Simulation summary

When the C_Si–O_i pair in α-quartz silica (P3_221, #154) (charge 0, C1 symmetry, atom: the defect's O, with 1 C and 1 O as neighbours) is calculated with DFT-r2SCAN, the bond angle C-O-O is 110 degrees.